{"formula": "InAl3Se4", "sg": "P63mc", "xc": "CHGNet 0.3.0+D3(BJ) (machine-learned potential)", "volume per atom [Å^3/atom]": 24.1}